Simulation summary

compound; symmetry; case; functional; remark; result; experiment
γ-TiCu; P4/nmm; (001) surface plane; DFT (PBE); -; surface energy per unit area 1.71 J/m²; -
(H + Sb)/Si(111) at coverages θ_H = 2/3 and θ_Sb = 1/3; -; -; DFT (PBEsol); counted from the hydrogen-terminated face; surface stress increment -0.466 N/m; -
silicon alloyed with 40% germanium and grown at 475 °C with 10^17.1 gallium atoms per cubic centimeter; -; -; VASP (PBEsol with hybrid band edges); -; "log₁₀ of the free-hole density nh in cm⁻³ 17.07; supersaturation Δμ -0.514 eV"; -
Na3RhF6; P21/c; (10-1) surface plane; r2SCAN+rVV10; -; surface energy per unit area 0.64 J/m²; -
Rb3Au7; Cmmm; (110) surface plane; DFT (PBE); -; surface energy per unit area 0.32 J/m²; -
GaN, doped with 10^15 cm⁻³ Mg, grown at 910 °C with anion share 1; -; -; VASP (PBEsol with hybrid band edges); -; acceptor ionization energy 0.529 eV; -
Zn-MOF-74 with Ni substituted at 1 of the six metal sites and H on the linker rings; -; -; our DFT code (rVV10); -; "binding energy of PH3 89.4 kJ/mol; binding energy of CO2 43.4 kJ/mol; largest cavity diameter 11.5 Å; maximum diameter of a sphere that can diffuse through 11 Å"; -
Sc3TiGeAs3; Pm-3m; -; r2SCAN+rVV10; -; formation energy from the elements -1.20 eV/atom; -
Li2ThBi2; P-3m1; -; hybrid DFT (HSE06); -; calculated minimum direct energy gap 1.33 eV; -
LaNiGe2Si; I4mm; -; DFT-LDA; -; cell volume per atom 17.3 Å³/atom; -
Be-doped CuGaSe2 (10^19 cm⁻³) grown at 880 °C with an anion share of 0.62 and a Cu share of 1; -; -; our DFT code (r2SCAN); in holes, at the solubility limit; log10 of the maximum achievable doping in cm⁻³ 21.01; -
YBiO2Br2; Pmma; -; DFT (PBEsol); -; magnetic moment per atom 0.00 μB per atom; -
Hf3Te2; I4/mmm; (001) surface; DFT (r2SCAN); -; surface energy per unit area 0.07 J/m²; -
NaSrAs; P-62m; hydrogen at an interstitial site; r2SCAN+rVV10, against HSE06's band edges; -; "depth of the donor charge transition level from the CBM 0.81 eV; acceptor level of interstitial hydrogen above the valence-band maximum 0.80 eV; deepest defect level measured from the nearest band edge 0.80 eV"; -
perovskite SrHfS3; Pnma; -; r2SCAN+rVV10; -; "theoretical density 5.23 g/cm3; E_compound − E_competing phases 12 meV/atom; cohesive energy 5.68 eV/atom"; -
TlAlSi2P4; P-42m; -; r2SCAN+rVV10; -; formation energy from the elements 0.06 eV/atom; -
defect chalcopyrite HgGa2S4; -; -; hybrid DFT (HSE06); -; calculated minimum direct energy gap 2.70 eV; smallest direct gap = 2.84 eV (thiogallate, 300 K, optical)
cubic Laves phase LaRu2; -; (111) surface plane; RPBE; -; "DFT-RPBE N2 dissociation barrier starting from the gas-phase molecule 0.21 eV; activation barrier Ea for N2(ads) dissociation calculated with the RPBE functional 0.69 eV; RPBE E_ads(N2, molecular) -0.78 eV; DFT-RPBE energy of side-by-side N2 dissociation products -1.68 eV"; -
YUAsTe2; Cmcm; -; DFT (r2SCAN); -; cell volume per atom 29.8 Å³/atom; -
GaAs (dopant: Cd, doping density: 10^20/cm³, growth: 400 °C at anion share 0.65); -; -; VASP (PBEsol); -; "log₁₀ of the free-hole density nh in cm⁻³ 20.00; acceptor ionization energy 0.0248 eV; supersaturation Δμ 0.368 eV"; -
HO–Si(O)–CH2–Si(O)(O)–NH2 dimer under +0.5% strain; -; -; DFT (PBE); -; "strain and steric energy penalty 1.31 eV per dimer; ionisation energy I 3.82 eV"; -
Ca3Cu2Si2; C2/m; (100) surface plane; DFT (r2SCAN); -; surface energy per unit area 0.49 J/m²; -
⅔ CF3 + ⅓ P on Ge(111); -; -; DFT (PBEsol); -; ΔE of the grafting reaction 0.674 eV per site; -
PbCl2; Fm-3m; -; derived from our DFT code (HSE06), and from the study of self-trapping (r2SCAN, with the carrier's self-interaction removed); -; calculated Eg − STH level depth 1.88 eV; -
BaSb2O6; P-31m; -; hybrid DFT (HSE06); -; calculated minimum direct energy gap 4.94 eV; -
SrRhGe; Pnma; (001) surface plane; DFT (r2SCAN); -; vacuum work function 2.46 eV; -
Pt2Ga3; P-3m1; -; DFT (r2SCAN); -; "theoretical density 12.15 g/cm3; E_compound − E_competing phases 19 meV/atom; cohesive energy 4.61 eV/atom; density of states at the Fermi level 0.24 per eV per atom"; -
Ti(SO3)(SO4); R3; -; DFT (r2SCAN); -; formation energy from the elements -1.87 eV/atom; -
IrInSn; F-43m; (111) surface; DFT (r2SCAN); -; E_ads of CH3 (this calculation's functional) 0.72 eV; -
1.15 µm layer of doped (1 × 10¹⁵/cm³) AlGaAs2; -; -; band-to-band tunnelling in the simulated diode, from HSE06-matched PBE bands; an upper limit; log10 of the tunneling current at the breakdown voltage -20 A/cm²; -
LaIrAgGe2; P4/nmm; -; DFT (r2SCAN); -; magnetic moment per atom 0.00 μB per atom; -
Pt2NiAl; I4/mmm; -; DFT (r2SCAN); -; "theoretical density 14.50 g/cm3; cohesive energy 5.59 eV/atom; density of states at the Fermi level 0.642 per eV per atom"; -